According to HISS, interstitial O at the interfaces of SiO<sub>2</sub> with both polar surfaces of 4H-SiC (2.0 Å into the amorphous SiO2 from interface 2, the C face, (000-1), of 4H-SiC against SiO2, bonded to 1 O + 1 Si at charge 0, bonded to 2 Si at charge -2) (remark: one site in one model; its rebonding leaves an atom further out short of a bond; its depth differs with its charge; the same calculation in HSE06 missed its lab check) has a position of the 0/-1 charge transition level relative to the valence-band maximum of 4H-SiC of 1.32 eV.